First-principles data

Ta₃W (#65) was studied in r²SCAN, where its 44 component of the elastic stiffness tensor in Voigt notation equals 67.8 GPa, its 55 component of the elastic stiffness tensor in Voigt notation equals 70.1 GPa and its 66 component of the elastic stiffness tensor in Voigt notation equals 62.9 GPa.
BaSr6Ir (C2/c) was studied in r²SCAN, where its 46 component of the elastic stiffness tensor in Voigt notation equals 0.8 GPa.
La₄GePS₂ (#10) was studied in r2SCAN+rVV10, where its 44 component of the elastic stiffness tensor in Voigt notation equals 60.7 GPa, its 55 component of the elastic stiffness tensor in Voigt notation equals 59.3 GPa, its 66 component of the elastic stiffness tensor in Voigt notation equals 45.6 GPa, its 15 component of the elastic stiffness tensor in Voigt notation equals -22.4 GPa, its 25 component of the elastic stiffness tensor in Voigt notation equals 19.9 GPa and its 35 component of the elastic stiffness tensor in Voigt notation equals -0.3 GPa.
ScZrFe₄ (#216) was studied in r²SCAN, where its 11 component of the elastic stiffness tensor in Voigt notation equals 223 GPa, its 12 component of the elastic stiffness tensor in Voigt notation equals 85.8 GPa and its 44 component of the elastic stiffness tensor in Voigt notation equals 90.7 GPa.